First-principles data

In2GeSiO7 (Cm, no. 8), uniaxial strain ∥ [100]: +0.75% by PBE+D3(BJ) (remark: doubtful) → direction-averaged hole mass m_h (harmonic mean) 1.714 m0